HSE06@PBE predicts that GaInO3 (space group No. 160) has a theoretical direct band gap of 2.154 eV. As measured, GaInO3 (β-Ga2O3 type, C2/m) has a band gap of 3.3 eV (approximate). HSE06 predicts that HfMo2Si3C6 (space group No. 156) has a N(E) within ~0.4 eV of E_F of 0.227 states/eV per atom. HLE17 gives CuSnF6 (space group No. 87) a net magnetic moment μ of 0.12 Bohr magnetons per atom. HSE06 predicts that CdGeMg2O4 (space group Pmm2) has a theoretical direct band gap of 1.967 eV and a median of the energy distribution of optical transitions of 5.861 eV. PBEsol gives PbSiGe2 (space group No. 38) an atomic volume of 26.0 Å³/atom. OFR2 predicts that GdCuO3 (space group No. 167) has a net magnetic moment μ of 1.39 Bohr magnetons per atom. HSE06 predicts that IrSbTe (space group No. 14) has a theoretical direct band gap of 1.034 eV. optB86b-vdW gives Hf3FeRh2 (space group No. 123) a net magnetic moment μ of 0.05 Bohr magnetons per atom. r²SCAN gives ScPd5Al4 (space group No. 123) an E_f of -0.91 eV per atom. LDA gives GeH3BCl5PPb (space group No. 11) (at 1 GPa) a conduction-band effective mass of 1.00 m_e. PET-OMat-S (machine-learned potential) predicts that Mn6WFe (space group Amm2) has a G_H of 61.99 GPa, a Young's modulus E in the Hill approximation of 163.5 GPa, a ν_H of 0.319, a polycrystalline P-wave velocity of 4.835 km s⁻¹, a v_t (polycrystal) of 2.493 km s⁻¹ and an elastic Debye temperature θ_D of 364.6 K. HSE06 gives Ba3ZrTiRuO9 (space group No. 38) a theoretical E_gap of 0.00 eV. BLYP gives YIn2AlN4 (space group No. 139) a theoretical direct band gap of 0.710 eV. r²SCAN predicts that YCr2Ge2 (space group No. 139) has a ρ of 6.214 g/cm^3, a ⟨d_NN⟩ of 2.625 angstrom, an a of 4.046 angstrom, a unit cell dimension c of 11.04 angstrom and a ⟨d⟩ from the Ge site to its 5 NNs of 2.521 angstrom. PBEsol gives a two-dimensional (2D) nanosheet of WTiSeS3 (remark: doubtful) an electron work function of 5.77 eV. PBEsol gives GeSiC (space group No. 46) (at 3 GPa) a N(E) within ~0.2 eV of E_F of 0.397 states/eV per atom.